Simulation summary

According to r2SCAN, a dilute La solute in hexagonal WC (P-6m2) has an enthalpy of solution of La substituting for W of 6.88 eV, a solution energy of La on the W site at saturation of 7.58 eV, a ΔV per La-for-W substitution of 11.2 Å3 and a solute–vacancy binding energy of La substituting for W of 2.09 eV.